Computed values

Task: estimate the PBEsol result for a neutral missing Ta atom (VTa) (next to 3 Hf, 4 Si and 8 Ta) in HfTa₃Si₂ [Fmm2] (36-atom cell).
Answer: DOS near EF (about ±0.4 eV) 0.546 states/eV per atom

Q: What does LDA give for Pt₄PdCu₇ [P3̄m1]?
A: The DOS near EF (about ±0.4 eV) is 0.412 states/eV per atom.

Task: estimate the r²SCAN result for a Sr-on-Rh substitution (SrRh) in Ti₂Rh [I4/mmm] (1 in 9).
Answer: DOS near EF (about ±0.4 eV) 0.784 states/eV per atom

Task: estimate the r²SCAN result for Mo₂RhCo₅ [Amm2] (remark: doubtful: the average over energy may be far from the value at the Fermi level itself, and can even change the other way).
Answer: DOS near EF (about ±0.4 eV) 0.710 states/eV per atom and degree of spin polarisation around EF 0.99 %

Task: estimate the r²SCAN result for a neutral missing Cu atom (VCu) (next to 8 Au and 6 Cu) in MgAu₅Cu₄ [P4/mmm] (40-atom cell).
Answer: DOS near EF (about ±0.4 eV) 0.280 states/eV per atom

Task: estimate the HSE06 result for La₄CoBiSb [Amm2].
Answer: DOS near EF (about ±0.4 eV) 0.536 states/eV per atom, maximum zone-centre vibrational frequency of the computational cell 138.4 cm⁻¹ and formation energy referenced to the Cmmm phases of La₄CoBi₂ and La₄CoSb₂ 0.770 meV per atom

Q: What does HSE06 give for a neutral missing Zr atom (VZr) (site 3 of 3) in Zr₈CO₃ [C2/m] (36-atom cell)?
A: The DOS near EF (about ±0.4 eV) is 0.433 states/eV per atom.

Task: estimate the PBEsol result for Ca₂Pd₄SnSi₃ [P4̄m2].
Answer: DOS near EF (about ±0.4 eV) 0.472 states/eV per atom

Task: estimate the r²SCAN result for a Sn-on-Al substitution (SnAl) in LaPt₃Al₂ [P6/mmm] (1 in 12).
Answer: DOS near EF (about ±0.4 eV) 0.357 states/eV per atom

Task: estimate the r²SCAN+rVV10 result for an As-on-Sn substitution (AsSn) in AuAgSn₄ [C2/m] (1 in 16).
Answer: DOS near EF (about ±0.4 eV) 0.390 states/eV per atom

Q: What does PBEsol give for a neutral Fe vacancy (next to 2 Co, 2 Fe, 6 Ni and 2 Pt) in Fe3CoPtNi3 [Fmmm] (32-atom cell)?
A: The DOS near EF (about ±0.4 eV) is 0.968 states/eV per atom, the degree of spin polarisation around EF is -41.30 %, the M_tot per cell is 45.06 Bohr magnetons and the maximum atom-resolved spin moment is 2.794 Bohr magnetons.

Q: What does HSE12s give for an Au-on-Pt substitution (AuPt) (8-fold site) in Ca₂Pt₆Pd₂P [Cm] (1 in 18)?
A: The DOS near EF (about ±0.4 eV) is 0.352 states/eV per atom.

Q: What does AM05 give for WZn₆ [Fm3̄m] (remark: doubtful)?
A: The DOS near EF (about ±0.4 eV) is 0.535 states/eV per atom.

Q: What does GAM give for a neutral Co antisite on the Au site (CoAu) in Sc₅Co₂Au [Fmmm] (32-atom cell)?
A: The DOS near EF (about ±0.4 eV) is 1.119 states/eV per atom.

Task: estimate the HISS result for Ba substituting for La in LaPdSn [Pnma] (1 in 8).
Answer: DOS near EF (about ±0.4 eV) 0.543 states/eV per atom

Task: estimate the LDA result for Au₃Cu [Pm3̄m].
Answer: DOS near EF (about ±0.4 eV) 0.299 states/eV per atom